Simulation summary

When a B interstitial in wurtzite BeO (1×10²⁰ cm⁻³ of defects in the +3 charge state, neglecting phonon-carrier scattering) is calculated with r2SCAN + T-matrix and Boltzmann transport (remark: this method missed its lab check on dopants that give free carriers; the defect's scattering is probably a little low), the in-plane (⊥ c) lattice thermal conductivity at 300 K is 145 W m⁻¹ K⁻¹ and the lattice thermal conductivity along the c axis at 300 K is 137 W m⁻¹ K⁻¹. When a W dopant on an In site in InGaZnO₄ (space group P2/m) (Ga and Zn ordered in rows, charge +1, spin 1, on the In site with 6 O at a mean 2.19 Å, about C2h symmetry, nucleus: O with 1 Ga at 1.99 Å, 1 W at 2.12 Å and 2 In at 2.24 Å, 2.12 Å from the atom with the most spin, mean of 2 alike) is calculated with PBEsol on HSE06 geometries (remark: sensitive to the k-mesh), the isotropic ¹⁷O hyperfine constant A_iso is -4.83 MHz, the A_dip(¹⁷O) (A∥ = A_iso + 2A_dip) is 1.37 MHz, the electric quadrupole interaction constant eQV_zz/h of O-17 is 1.59 MHz and the N↑ − N↓ in the atom's Voronoi cell is 0.059 electrons. When an N atom (in C6H16HfN2; bonded to 2 C and Hf, and to Hf of the surface) of the adsorbed product of the step O-H* + O-Hf(NEtMe)3* → (O)2Hf(NEtMe)2* + HNEtMe (earlier: Hf(NEtMe)4 binds at O-H and loses NEtMe as HNEtMe) on hydroxylated monoclinic HfO2(001), with 7.6 bridging OH per nm² (coverage 0.95 per nm²) is calculated with HSE06 ΔSCF on r2SCAN+rVV10 geometries (remark: not checked against measurements; the product may have lower forms), the N 1s core-level shift relative to N bonded to 2 C and one Hf in gas-phase Hf(NEtMe)4 is 0.16 eV. When gaseous BaCl2 (name: barium dichloride) is calculated with G0W0@ωB97X-D3(BJ)//ωB97X-D3(BJ), the E_B of occupied level 1 (numbered from the HOMO, degenerate levels grouped) is 10.3 eV. When Re diffusion via vacancies in TaN (space group P6̄2m) (replacing tantalum, with a tantalum-site vacancy as its partner) is calculated with r2SCAN meta-GGA (remark: not checked against measurements; may not be converged with the cell's size), the vacancy–solute binding energy, positive for attraction is 0.75 eV. When a Si atom (bonded to 3 N at 1.82 to 1.93 Å; 5.5 Å from the defect's centre; 2.1 Å into the amorphous Si3N4 from the interface) at a Si dangling bond (backed by three N) with Al in place of the Si (charge -3; spin moment 1 μB; 2.1 Å into the amorphous Si3N4 from the interface) in a stack of SiO₂ film on Si₃N₄ is calculated with PBEsol ΔSCF on HSE06 geometries (remark: atoms' shifts narrowly missed their lab check; one small model of the interface; the frozen core made Si's shifts 12% too large in test molecules), the initial-state Si 2p binding energy shift relative to the same atom in the defect-free structure is -3.56 eV and the final-state (screening) contribution to the Si 2p binding energy shift relative to the same atom in the defect-free structure is -0.11 eV. When a pair made of an Al dopant on a Ti site and an Y dopant on a Ti site in anatase (TiO₂) (charge 0, atom: Y with 6 O at 2.11 to 2.28 Å, part of the defect) is calculated with r2SCAN ΔSCF (remark: such values missed their lab check, which had only other elements), the Y 3d core-level shift with respect to Y_Ti in the -1 charge state is 0.78 eV, the initial-state Y 3d binding-energy shift with respect to the Y_Ti defect with charge -1 is 0.82 eV and the final-state component of the Y 3d CLS (vs. Y_Ti with q = -1) is -0.04 eV. We ran HSE06 hybrid DFT on a Rh dopant on a Ga site in corundum-type Ga₂O₃ (remark: a charge may not be stable; the carriers may be the host's own) and found that its maximum stable charge state, q_max is 3 e. When a metal with a share of the trapped electrons at interstitial H (charge -1; with two electrons trapped on metals) in a-InGaZnO (In:Ga:Zn = 1:3:2) is calculated with HSE06 on r2SCAN geometries (remark: such values missed their lab check; a learned potential made the glass; some sites include a lasting rearrangement of the glass; most sites are probably less stable than at charge +1), the mean absolute ⁶⁷Zn quadrupolar coupling constant C_Q over 6 sites where that atom is Zn is 23.2 MHz, the 6-site minimum of the magnitude of C_Q = eQV_zz/h for Zn-67 where the atom in question is Zn is 16.4 MHz, the upper end of the range of ⁶⁷Zn C_Q magnitudes across 6 sites occupied by zinc is 35.9 MHz, the 1σ spread in the magnitude of C_Q(⁶⁷Zn) across 6 Zn sites is 7.2 MHz, the mean absolute ⁷¹Ga NQCC (C_Q) across 20 sites where that atom is Ga is 23.8 MHz and the lower end of the range of unsigned ⁷¹Ga quadrupole couplings C_Q at 20 such gallium sites is 12.4 MHz. We ran PBEsol on r2SCAN geometries on Nb on Si's site in NiSi2 (space group Fm-3m) (rich limits set by the pure elements or spontaneous vacancies, ignoring other compounds) (remark: not checked against measurements) and found that its defect formation energy of dissolved Nb, Ni-rich chemical potentials, bulk Nb reference is 0.15 eV and its defect formation energy of dissolved Nb, Si-rich chemical potentials, bulk Nb reference is 0.83 eV. When an In atom (bonded to 5 O; 3.97 Å from the defect) at an O vacancy (charge 0; the missing O was bonded to 3 In and 2 Zn; nearest metals In at 1.5 Å, In at 2.3 Å, In at 2.4 Å, Zn at 2.4 Å and Zn at 2.5 Å) in a-InGaZnO (In:Ga:Zn = 4:1:1) is calculated with r2SCAN meta-GGA (remark: not checked against measurements; a learned potential made the glass; with the core hole its sign may differ), the initial-state chemical shift of the In 1s binding energy from its mean in the defect-free film is 0.23 eV and the initial-state In 1s core-level binding energy shift relative to the same atom in the defect-free structure is 0.15 eV. When an ordered monolayer of the silanetriol C4H12O3Si (O-H* + R-Si(OH)3 → O-Si(OH)2R* + H2O, R = butyl) on 4H-SiC(0001), with one OH on each top Si atom (3.49 molecules/nm², 2 per cell) is calculated with r2SCAN+rVV10 on rev-vdW-DF2 geometries (remark: not checked against measurements; on the hexagonally stacked one of this polytype's two terraces; the silanes aren't cross-linked), the per-molecule reaction energy ΔE_r (from the uncoated surface and gaseous reactant, ΔE_r < 0 favorable) is -0.73 eV.